DFT results

compound	space group	method	remark	highest Γ-point phonon frequency [1/cm]
Ir4MnGd2As3	No. 115	MACE-MPA-0 (machine-learned potential)	without LO-TO splitting	262
TiNb3O8	No. 47	MACE-MPA-0 (machine-learned potential)	without LO-TO splitting	562
ordered ZnHf0.5Zr0.5N2	No. 10	HISS+SOC	without LO-TO splitting	696
ordered Cu2PbSe0.5S0.5Te2	No. 8	PET-OMAD-S (machine-learned potential)	without LO-TO splitting	318
AgGa5	I4/mcm	DFT (r2SCAN)	without LO-TO splitting	212
Ta5WRu4	P4/mmm	hybrid DFT (HSE06)	without LO-TO splitting	212
ordered Mg0.5Hg0.5SnP2	No. 82	PBEsol+D3	without LO-TO splitting	390
Sn2PdSr	No. 63	hybrid DFT (HSE06)	without LO-TO splitting	189
PdNiCuSn	Pmmm	MACE-MPA-0 (machine-learned potential)	without LO-TO splitting	205
Ru2BaAsP	No. 107	HSE12s	without LO-TO splitting	377
Al4Cu3Co	No. 65	MACE-MPA-0 (machine-learned potential)	without LO-TO splitting	337
SnCu2Se2Te	No. 44	MACE-MPA-0 (machine-learned potential)	without LO-TO splitting	202
Ti2CoRuSi2	R3m	PET-OMat-S (machine-learned potential)	without LO-TO splitting	328
GeMnSe4	No. 12	rVV10	without LO-TO splitting	259
Cu5Rh	No. 65	DFT (PBEsol)	without LO-TO splitting	262
BiAlCo2Ta2	No. 122	SevenNet-0 (machine-learned potential)	without LO-TO splitting	282